- LiTaO3 (R3c), LiNbO3-type structure, in biaxial tension in (0001), equal strains in the plane, free along its normal: r2SCAN (remark: the structure may change to another form before the highest stress; past the first instability in r2SCAN) length of the most stretched Li–O bond at 14.5% biaxial strain 3.057 angstrom, length of the most stretched Li–O bond at 15% biaxial strain 3.064 angstrom, length of the most stretched Li–O bond at 16% biaxial strain 3.083 angstrom, length of the most stretched Li–O bond at 18% biaxial strain 3.121 angstrom, length of the most stretched Li–O bond at 20% biaxial strain 3.156 angstrom, length of the most stretched Li–O bond at 22% biaxial strain 3.193 angstrom